crystal & space group & case & functional & calculated bandgap energy [eV] \\
\hline
SrO2 & Cmcm & -2% uniaxial strain along [100] & HSE & 4.45 \\